[HSE06 on r2SCAN geometries] a-In–Ga–Zn–O with cation ratio In:Ga:Zn = 4:2:3, In atom (bonded to 5 O; to 6 O without the defect; 2.48 Å from the defect) at an O vacancy holding one H (charge +1; as H on metal; the missing O was bonded to 3 In and 1 Zn; nearest metals In at 1.9 Å, Zn at 2.0 Å, In at 2.5 Å, In at 3.1 Å and Zn at 3.5 Å) (remark: such values missed their lab check, which had only other elements; a learned potential made the glass): quadrupole coupling C_Q of ¹¹⁵In = 247 MHz
[HSE06 on r2SCAN geometries] low-density a-InGaZnO₄ (ρ = 5.53 g/cm³), In atom (bonded to 6 O at 2.12 to 2.23 Å), pristine structure from quench run 5 (remark: such values missed their lab check, which had only other elements; a learned potential made the glass): quadrupole coupling C_Q of ¹¹⁵In = 147 MHz